Simulation summary

HfTaSn2S8 (C2/m, no. 12), substitutional Ge on the Sn site, 1 out of 4 by rev-vdW-DF2 (remark: doubtful: it includes the strain energy of another functional's geometry) -> substitution energy 0.20 eV
ordered Ga0.875Al0.125P0.375As0.625 (Cm, no. 8), substitutional Bi on the As site (site 4 of 5), 1 out of 10 by HSE (remark: doubtful: it includes the strain energy of another functional's geometry) -> substitution energy 1.45 eV
CaIrGa4 (Pmma, no. 51), substitutional Ge on the Ga site (next to 2 Ca, 8 Ga and 2 Ir), 1 out of 16 by GGA-PBEsol -> substitution energy 0.18 eV
Ti2InS (R-3m, no. 166), substitutional Hf on the Ti site, 1 out of 14 by r²SCAN -> substitution energy 0.19 eV
Ta4Al2CN (P-3m1, no. 164), substitutional P on the N site, 1 out of 4 by r²SCAN -> substitution energy 2.91 eV
LuCuO2 (P6_3/mmc, no. 194), substitutional Ti on the Lu site, 1 out of 8 by MS-PBEl (remark: doubtful: it includes the strain energy of another functional's geometry) -> substitution energy 1.93 eV
epsilon-In2S3, substitutional Ti on the In site, 1 out of 16 by r2SCAN+rVV10 (remark: doubtful: it includes the strain energy of another functional's geometry) -> substitution energy -1.61 eV
Pd2BiTe3 (P-3m1, no. 164), substitutional P on the Te site, 1 out of 18 by r²SCAN -> substitution energy 0.76 eV
BaSr3Sb2O (I4mm, no. 107), substitutional N on the O site, 1 out of 5 by SevenNet-l3i5 (machine-learned potential) -> substitution energy 3.99 eV
Nb2Ir2GaBi (Fdd2, no. 43), substitutional Os on the Ir site, 1 out of 8 by GGA-PBEsol -> substitution energy 1.54 eV
Cd2Zn3SSe4 (C2), Li substituting for Zn (next to 1 S and 3 Se), 1 in 9 by GGA-PBEsol -> substitution energy 0.23 eV
ordered Ta0.375Nb0.625P (Cm, no. 8), substitutional C on the P site (site 4 of 8), 1 out of 16 by r2SCAN+SOC (remark: doubtful: it includes the strain energy of another functional's geometry) -> substitution energy 2.46 eV
Ti4NbAl11 (P4mm, no. 99), substitutional Zr on the Nb site, 1 out of 4 by HSE (remark: doubtful: it includes the strain energy of another functional's geometry) -> substitution energy 0.17 eV
A15 Mo3Ge (Pm-3n), Li substituting for Mo, 1 in 24 by SevenNet-0 (machine-learned potential) -> substitution energy -0.13 eV
ordered SrHf0.75Zr0.25O3 (P-1, no. 2), substitutional N on the O site (site 6 of 6), 1 out of 24 by r²SCAN -> substitution energy 5.61 eV
NaBGeO4 (I-4, no. 82), substitutional Pb on the Na site, 1 out of 8 by GGA-PBEsol -> substitution energy 4.65 eV
ordered Mg0.125Cd0.125Hg0.75S (P-42m, no. 111), substitutional Se on the S site (next to 1 Cd and 3 Hg), 1 out of 16 by SG4 (remark: doubtful: it includes the strain energy of another functional's geometry) -> substitution energy -0.02 eV
gamma TiAl, substitutional Cd on the Al site, 1 out of 16 by TM (remark: doubtful: it includes the strain energy of another functional's geometry) -> substitution energy 0.98 eV
Ca2AuAg (Fm-3m, no. 225), substitutional Cu on the Au site, 1 out of 8 by rMS-RPBEl (remark: doubtful: it includes the strain energy of another functional's geometry) -> substitution energy 1.59 eV
Ca5Pb3 (P6_3/mcm, no. 193), substitutional Ga on the Pb site, 1 out of 12 by GGA-PBEsol -> substitution energy 0.63 eV
Ru6GeSi5 (Pmmm, no. 47), substitutional Co on the Ru site (14-fold site), 1 out of 12 by r²SCAN -> substitution energy 1.19 eV
BaIn2S2Se2 (Cccm, no. 66), substitutional As on the S site, 1 out of 8 by DFT-LDA (remark: doubtful: it includes the strain energy of another functional's geometry) -> substitution energy 2.49 eV
beta-InSe, substitutional Hg on the In site, 1 out of 16 by rVV10 (remark: doubtful) -> substitution energy 1.12 eV
Ba2Mg4Sn3Ge (C222), Au substituting for Mg (site 3 of 3), 1 in 12 by PET-MAD-S 1.6 (machine-learned potential) -> substitution energy -0.17 eV
HfNi4Au (F-43m, no. 216), substitutional Pd on the Ni site, 1 out of 16 by r2SCAN+rVV10 -> substitution energy 0.11 eV
hcp Al, Ga on a lattice site, 1 out of 48 by r2SCAN+SOC -> substitution energy 0.23 eV
Chevrel phase CaMo6S8, substitutional P on the S site (next to 1 Ca and 3 Mo), 1 out of 16 by GGA-PBEsol -> substitution energy 1.82 eV
wurtzite GaN, substitutional Te on the Ga site, 1 out of 18 by HSE (remark: doubtful: it includes the strain energy of another functional's geometry) -> substitution energy 7.52 eV
beta-Al2TiO5 (Cmcm, no. 63), substitutional Ru on the Ti site, 1 out of 6 by HSE -> substitution energy 7.44 eV
Zn5SSe2Te2 (I-4m2), Au substituting for Zn (next to 4 Te), 1 in 15 by r2SCAN+D3(BJ)-ATM -> substitution energy 1.65 eV
Mo3B2 (P4/mbm), Zn substituting for Mo (6-fold site), 1 in 18 by GGA-PBEsol -> substitution energy 2.13 eV
TiV3In2C2 (P3m1, no. 156), substitutional Ta on the Ti site, 1 out of 4 by GGA-PBEsol -> substitution energy 0.57 eV